Relaxed structures from a DFT study of a free-standing 2.98 nm thick (001) film of TiSi2 (Fddd); with a the shortest axis and c the longest, 14 atomic layers, with 5.1 F atoms/nm² adsorbed in an ordered layer on the top face

They can include metastable forms, forms that only their symmetry keeps from distorting, and reference structures, such as a clean host or a free molecule. Many lattices were held, and may come from another functional.

A film (1 F, 28 Si and 14 Ti atoms), relaxed in PBEsol:
43
Lattice="4.7607 0 0 -2.3597 4.1347 0 0 0 42.7" pbc="T T F"
Ti -0.003 0.008 7.541
Si 2.29 1.356 7.558
Si 0.105 2.793 7.558
Ti -1.182 2.075 9.641
Si 1.206 0.678 9.681
Si 1.19 3.471 9.68
Si 3.601 0.696 11.804
Ti 1.198 2.075 11.8
Si -1.205 3.454 11.805
Ti 2.378 0.008 13.916
Si -0.015 1.401 13.923
Si 2.41 2.751 13.923
Ti -0.002 0.009 16.04
Si 2.363 1.397 16.044
Si 0.033 2.756 16.044
Si 1.211 0.688 18.166
Ti -1.182 2.079 18.165
Si 1.185 3.469 18.166
Si 3.598 0.69 20.289
Ti 1.205 2.08 20.29
Si -1.19 3.47 20.29
Ti 2.386 0.016 22.413
Si -0.008 1.406 22.414
Si 2.42 2.761 22.414
Ti 0.018 0.016 24.539
Si 2.386 1.406 24.535
Si 0.053 2.763 24.534
Si 1.238 0.697 26.66
Ti -1.157 2.085 26.657
Si 1.209 3.472 26.662
Si 3.634 0.695 28.777
Ti 1.238 2.084 28.787
Si -1.158 3.474 28.777
Ti 2.419 0.011 30.889
Si 0.024 1.389 30.908
Si 2.455 2.765 30.919
Si 2.413 1.384 33.008
Si 0.049 2.761 33.002
Ti 0.04 0.017 33.109
Ti 3.584 2.05 35.101
Si 1.079 3.385 35.085
Si 1.331 0.758 35.259
F 0.756 0.532 36.84

A film (1 F, 28 Si and 14 Ti atoms), relaxed in PBEsol:
43
Lattice="4.7607 0 0 -2.3597 4.1347 0 0 0 42.7" pbc="T T F"
Ti -0.002 0.007 7.538
Si 2.292 1.356 7.555
Si 0.105 2.792 7.555
Ti -1.182 2.075 9.639
Si 1.206 0.678 9.678
Si 1.19 3.471 9.678
Si 3.601 0.696 11.802
Ti 1.198 2.075 11.798
Si -1.205 3.454 11.802
Ti 2.377 0.01 13.914
Si -0.015 1.402 13.92
Si 2.409 2.752 13.921
Ti -0.001 0.011 16.037
Si 2.364 1.398 16.042
Si 0.034 2.758 16.041
Si 1.211 0.694 18.165
Ti -1.183 2.085 18.163
Si 1.185 3.475 18.164
Si 3.601 0.698 20.287
Ti 1.208 2.088 20.288
Si -1.187 3.478 20.288
Ti 2.384 0.035 22.411
Si -0.009 1.424 22.413
Si 2.418 2.778 22.413
Ti 0.016 0.037 24.537
Si 2.384 1.428 24.534
Si 0.05 2.783 24.533
Si 1.228 0.729 26.659
Ti -1.167 2.118 26.656
Si 1.2 3.505 26.657
Si 3.609 0.727 28.774
Ti 1.216 2.12 28.784
Si -1.179 3.513 28.778
Ti 2.392 0.061 30.895
Si -0.011 1.443 30.893
Si 2.424 2.81 30.914
Si 2.371 1.435 33.034
Si -0.02 2.798 32.999
Ti -0.001 0.07 33.068
Si 1.169 3.289 35.026
Si 1.285 0.692 35.232
Ti 3.603 2.027 35.188
F 0.049 1.088 36.635

A film (1 F, 28 Si and 14 Ti atoms), relaxed in PBEsol:
43
Lattice="4.7607 0 0 -2.3597 4.1347 0 0 0 42.7" pbc="T T F"
Ti -0.004 0.007 7.536
Si 2.29 1.357 7.553
Si 0.102 2.792 7.553
Ti -1.184 2.074 9.637
Si 1.205 0.677 9.676
Si 1.189 3.47 9.676
Si 3.599 0.695 11.8
Ti 1.196 2.074 11.795
Si -1.207 3.453 11.8
Ti 2.376 0.007 13.911
Si -0.016 1.399 13.918
Si 2.408 2.749 13.918
Ti 4.755 0.007 16.035
Si 2.36 1.394 16.039
Si 0.029 2.754 16.039
Si 1.207 0.683 18.161
Ti 3.575 2.074 18.159
Si 1.181 3.464 18.161
Si 3.587 0.685 20.284
Ti 1.193 2.074 20.284
Si -1.201 3.464 20.283
Ti 2.371 0.009 22.407
Si -0.022 1.399 22.408
Si 2.405 2.754 22.408
Ti 4.749 0.01 24.531
Si 2.356 1.399 24.529
Si 0.022 2.754 24.529
Si 1.2 0.695 26.651
Ti 3.566 2.083 26.652
Si 1.171 3.47 26.652
Si 3.58 0.69 28.771
Ti 1.189 2.084 28.776
Si -1.207 3.477 28.772
Ti 2.361 0.021 30.895
Si -0.033 1.399 30.89
Si 2.405 2.766 30.899
Si 2.386 1.405 33.02
Si 0.019 2.752 33.007
Ti 0.02 0.022 33.06
Si 1.018 3.602 35.044
Si 1.207 0.811 35.22
Ti 3.524 2.163 35.183
F -1.436 3.658 36.629

A film (1 F, 28 Si and 14 Ti atoms), relaxed in PBEsol:
43
Lattice="4.7607 0 0 -2.3597 4.1347 0 0 0 42.7" pbc="T T F"
Si 2.335 1.3 7.529
Si 0.142 2.74 7.529
Ti -2.322 4.087 7.507
Si 1.245 0.624 9.648
Ti -1.142 2.02 9.612
Si 1.232 3.415 9.648
Si 3.642 0.641 11.775
Ti 1.238 2.02 11.769
Si -1.165 3.398 11.775
Si 0.029 1.344 13.892
Si 2.448 2.695 13.892
Ti 0.059 4.087 13.884
Si 2.404 1.34 16.012
Si 0.073 2.7 16.012
Ti -2.322 4.087 16.008
Si 1.249 0.63 18.134
Ti -1.142 2.02 18.131
Si 1.228 3.41 18.134
Si 3.632 0.63 20.256
Ti 1.238 2.02 20.256
Si -1.155 3.409 20.256
Si 0.027 1.342 22.38
Si 2.45 2.698 22.38
Ti 0.059 4.087 22.378
Si 2.406 1.342 24.5
Si 0.071 2.697 24.5
Ti -2.322 4.087 24.505
Si 1.253 0.632 26.626
Ti -1.142 2.02 26.621
Si 1.224 3.408 26.626
Si 3.63 0.627 28.743
Si -1.153 3.413 28.743
Ti 1.238 2.02 28.751
Si 0.019 1.337 30.862
Si 2.458 2.703 30.862
Ti 0.059 4.087 30.876
Si 2.439 1.351 32.997
Si 0.038 2.688 32.997
Ti -2.322 4.087 33.018
Si 1.346 0.692 35.071
Si 1.131 3.348 35.071
Ti -1.142 2.02 35.327
F -1.142 2.02 37.118

A film (1 F, 28 Si and 14 Ti atoms), relaxed in r2SCAN:
43
Lattice="4.7607 0 0 -2.3597 4.1347 0 0 0 42.7" pbc="T T F"
Si 2.301 1.287 7.49
Si 0.176 2.753 7.49
Ti -2.322 4.087 7.473
Si 1.254 0.619 9.619
Ti -1.142 2.02 9.558
Si 1.223 3.42 9.619
Si 3.653 0.639 11.74
Ti 1.238 2.02 11.741
Si -1.176 3.4 11.74
Si 0.015 1.35 13.867
Si 2.462 2.689 13.867
Ti 0.059 4.087 13.858
Si 2.393 1.346 15.993
Si 0.084 2.694 15.993
Ti -2.322 4.087 15.99
Si 1.262 0.623 18.122
Ti -1.142 2.02 18.121
Si 1.215 3.416 18.122
Si 3.643 0.624 20.251
Ti 1.238 2.02 20.252
Si -1.166 3.415 20.251
Si 0.015 1.348 22.382
Si 2.462 2.692 22.382
Ti 0.059 4.087 22.379
Si 2.395 1.348 24.507
Si 0.082 2.692 24.507
Ti -2.322 4.087 24.512
Si 1.265 0.626 26.64
Ti -1.142 2.02 26.634
Si 1.212 3.413 26.64
Si 3.642 0.62 28.764
Ti 1.238 2.02 28.771
Si -1.165 3.419 28.764
Si 0.009 1.343 30.889
Si 2.468 2.697 30.889
Ti 0.059 4.087 30.905
Si 2.435 1.355 33.033
Si 0.042 2.684 33.033
Ti -2.322 4.087 33.055
Si 1.359 0.697 35.107
Si 1.118 3.343 35.107
Ti -1.142 2.02 35.378
F -1.142 2.02 37.176
